## thallium tantalum sulfide TlTaS3 [Pnma, no. 62], (0 1 0) facet, 5.2 Å thick layer
rev-vdW-DF2 results
remark: doubtful: it includes the strain energy of another functional's geometry
surface energy γ: 0.54 J/m2

## calcium palladium silicide CaPd2Si2 [I4/mmm, no. 139], (1 0 0) facet, 6.2 Å thick layer
LDA results
surface energy γ: 1.54 J/m2

## CaF2-type cobalt disilicide(1 1 1) surface, 9.2 Å thick layer
revPBE results
remark: doubtful: it includes the strain energy of another functional's geometry
surface energy γ: 1.46 J/m2

## titanium tantalum silicide TiTaSi4 [Pmma, no. 51], (1 0 0) facet, 3.6 Å thick layer
LDA results
surface energy γ: 1.93 J/m2